{"compound": "Ir substituting for Al at the Σ3 (112)[1-10] symmetric tilt grain boundary in IrAl with the CsCl structure", "system": "segregation site: Al, 1.3 Å from the GB plane, GB area per antisite atom 0.88 nm²", "method": "r2SCAN", "remark": "not checked against measurements", "segregation energy from substitutional solution in the IrAl bulk (negative when the solute is bound) [eV]": -1.69}